Calculated properties

With r2SCAN+D4, we obtain for the (0001) surface of Mg3BN3 (space group P63/m) (8.9 Å film) an IP of 5.03 eV. With rVV10, we obtain for a 2D sheet of CaGe2P2 (space group No. 166) (2-layer) an IP of 4.05 eV. Calculations on a (1 1 1)-oriented surface of Cs2CeCl6 (cesium hexachlorocerate(IV)) (space group No. 225) (slab thickness = 6.1 Å) with HSE06 yield an IP of 7.95 eV. With HSE03, we obtain for a (0 1 0)-oriented surface of SnGe2SeTe2 (space group No. 8) (slab thickness = 6.3 Å) an IP of 4.72 eV. With vdW-DF-cx, we obtain for a (1 0 0)-oriented surface of GaAl2PAs2 (space group No. 71) (slab thickness = 3.6 Å) an IP of 4.74 eV. Calculations on a (0 0 1)-oriented surface of ordered Mg0.25Zn0.75O (space group No. 12) (slab thickness = 11.1 Å) with HSEsol yield an IP of 6.87 eV. Calculations on a (0 0 1)-oriented surface of KTcO3 (space group No. 11) (slab thickness = 19.6 Å) with HISS yield an IP of 5.52 eV. With r2SCAN, we obtain for a (0 1 0)-oriented surface of Hg2Zn3Se4Te (space group No. 44) (slab thickness = 4.2 Å) an IP of 5.02 eV. Calculations on a (0 1 0)-oriented surface of BaMgF4 (barium magnesium fluoride) (space group No. 63) (slab thickness = 7.2 Å) with HSE06 yield an IP of 9.69 eV. Calculations on a sheet of WMoSe2Te2 (space group Cm) (1 layer) with HSE06+D3 yield an IP of 5.26 eV. Calculations on the (100) surface of YBiSe (space group P4/nmm) (4.2 Å film) with HSE06 yield an IP of 5.10 eV. Calculations on a 2D sheet of Ge2PtSe2Te2 (space group No. 12) (2-layer) with LDA yield an IP of 5.45 eV.